β-trisilicon tetranitride, O_N-V_Si complex, most favourable atomic arrangement for each defect charge; HSE (remark: not checked against measurements); lowest principal value of the defect elastic dipole, q = -3, Fermi energy at the valence-band maximum (expansion positive): -0.4 eV; middle principal elastic dipole moment at charge -3, Fermi level at VBM (sign convention: positive expands the crystal): 9.6 eV; elastic dipole tensor, max. principal value (q = -3, EF at VBM, > 0 for expansion): 11.7 eV
hexagonal gallium mononitride, V_Ga-Hᵢ complex, most favourable atomic arrangement for each defect charge; HSE (remark: the spin is unsure; not checked against measurements); lowest eigenvalue of the elastic dipole tensor in charge state 0 (positive for lattice expansion): 3.6 eV; intermediate eigenvalue of the elastic dipole tensor in charge state 0 (positive for lattice expansion): 3.8 eV; largest principal value of the elastic dipole tensor in charge state 0 (positive for lattice expansion): 4.5 eV